DFT results

β-Si3N4(0001) with 6.0 OH and 6.0 NH per nm², reaction O-H* + WF6 → O-WF5* + HF (first ligand exchange), 1.50 nm² cell / r²SCAN+rVV10 / TS bond length of the new H-F bond 1.10 angstrom / TS bond length of the new W-O bond 2.01 angstrom / saddle-point distance R(O···H) of the bond broken in the reaction 1.28 angstrom / saddle-point distance R(W···F) of the bond broken in the reaction 2.29 angstrom / transition-state ν_imag (lower bound) 429 1/cm